At the r2SCAN+rVV10 level, the band of the Hf-H stretch of HfH bonded to four O (one mode per cell) at the reacting site after the step O-Hf(OMe)3* → O-HfH(OMe)2* + H2C=O (earlier: Hf(OMe)4 monomer binds at O-H and loses OMe as MeOH) on low-cristobalite SiO$_{2}$(101) (single-silanol coverage: 4.9 nm⁻²) (1.6 nm² cell) (remark: not checked against measurements; the product may have lower forms) shows an integrated IR absorption intensity per cell, polarised along the surface normal of 190 km/mol.
At the rev-vdW-DF2 level, the band of the wag of NH2 bonded to Si (the higher in wavenumber of 2 such; one mode per cell) at the reacting site after the step N-H* + MoO2Cl2 → N-MoO2Cl* + HCl on Si(100)-2×1 saturated with one NH$_{2}$ and one H per dimer (NH$_{2}$ groups aligned on one side of the row) (1.2 nm² cell) (remark: not checked against measurements; the product may have lower forms) shows an integrated IR absorption intensity per cell, polarised along the surface normal of 25 km/mol.
At the rev-vdW-DF2 level, the band of the umbrella of CH3 bonded to Mo and Si (mixed with the antisymmetric deformation of CH3 bonded to Mo and Si; 2 modes per cell) at the reacting site before the step F* + SiMe3* → SiMe3F (earlier: SiMe3F dissociates at its bond to F) on bare Mo(110) (1.1 nm² cell) (remark: not checked against measurements) shows an integrated IR absorption intensity per cell, polarised along the surface normal of 2.2 km/mol.
At the r2SCAN+rVV10 level, the band of the rock of CH3 bonded to three Ru (the lower in wavenumber of 2 such; one mode per cell) at the reacting site after the step OMe* → O* + CH3* (earlier: OMe is adsorbed alone) on clean Ru(0001) surface (1.0 nm² cell) (remark: not checked against measurements; the product may have lower forms) shows an integrated IR absorption intensity per cell, polarised along the surface normal of 0.0 km/mol.
At the PBEsol level, the band of the wag of NH2 bonded to Hf (mixed with the torsion of NH2 bonded to Hf; one mode per cell) at the reacting site after the step N-HfCl2(NH2)* + NH3 → N-HfCl(NH2)2* + HCl (earlier: HfCl4 binds at N-H and loses Cl as HCl, then NH3 replaces the grafted group's Cl with NH2, releasing HCl) on NH$_{2}$/NH-terminated β-Si$_{3}$N$_{4}$(0001) (6.0 NH$_{2}$ nm⁻², 6.0 NH nm⁻²) (1.5 nm² cell) (remark: not checked against measurements; the product may have lower forms; less sure, as it couples to atoms that were held; rough, from few k-points) shows an IR intensity per cell summed over both in-plane directions of 9.9 km/mol.
At the PBEsol level, the band of the Ge-S stretch of SH bonded to Ge (2 modes per cell) at the reacting site before the step S-H* + MoO2Cl2 → S-MoO2Cl* + HCl on Ge(100)-2×1 saturated with one SH and one H per dimer (SH groups aligned on one side of the row) (1.3 nm² cell) (remark: not checked against measurements; rough, from few k-points) shows an IR intensity per cell summed over both in-plane directions of 32 km/mol.
According to PBEsol, the band of the bend of OH bonded to two Ga (one mode per cell) at the reacting site after the step O-GaMe2* + H2O → O-GaMe(OH)* + CH4 (earlier: GaMe3 binds at O-H and loses Me as CH4) on amorphous InGaZnO$_{4}$ with 6.9 OH/nm² (1.2 nm² cell) (remark: not checked against measurements; one small patch, and a learned potential made the glass; the product may have lower forms; rough, from few k-points) has an IR intensity per cell summed over both in-plane directions of 51 km/mol.
At the r2SCAN+rVV10 level, the band of the antisymmetric N-H stretch of weakly hydrogen-bonded NH2 bonded to Al and Hf (one mode per cell) at the reacting site after the step N-H* + Hf(NEtMe)4 → N-Hf(NEtMe)3* + HNEtMe on AlN(10-10), with one NH2 on each top Al and one H on each top N (0.9 nm² cell) (remark: not checked against measurements; noisy force constants; the product may have lower forms) shows an integrated IR absorption intensity per cell, polarised along the surface normal of 1.0 km/mol.
According to PBEsol, the band of the bend of OH bonded to Hf and two La (the 3rd highest in wavenumber of 4 such; one mode per cell) at the reacting site before the step O-HfCl3* + H2O → O-HfCl2(OH)* + HCl (earlier: HfCl4 binds at O-H and loses Cl as HCl) on hexagonal La$_{2}$O$_{3}$(0001) hydroxylated to 10.0 OH groups per nm² (1.2 nm² cell) (remark: not checked against measurements; one of several forms of this termination; less sure, as it couples to atoms that were held; rough, from few k-points) has an IR intensity per cell summed over both in-plane directions of 120 km/mol.
At the r2SCAN+rVV10 level, the band of the antisymmetric N-C stretch of CH3 bonded to N (mixed with the rock of CH3 bonded to N; the higher in wavenumber of 2 such; one mode per cell) at the reacting site after the step SiMe2(NMe2)2 → SiMe2(NMe2)* + NMe2* on bare monoclinic HfO2(-111) (1.3 nm² cell) (remark: not checked against measurements; the product may have lower forms) shows an integrated IR absorption intensity per cell, polarised along the surface normal of 0.3 km/mol.
According to rev-vdW-DF2, the band of the bend of OH bonded to two Al and Mo (one mode per cell) at the reacting site before the step O-H* + (O)2MoF4* → (O)3MoF3* + HF (earlier: MoF6 binds at O-H and loses F as HF, then the grafted group loses F as HF to another O-H) on hydroxyl-covered (0001) face of alpha-Al$_{2}$O$_{3}$ with 15.3 bridged OH groups/nm² (1.4 nm² cell) (remark: not checked against measurements; less sure, as it couples to atoms that were held) has an integrated IR absorption intensity per cell, polarised along the surface normal of 5.5 km/mol.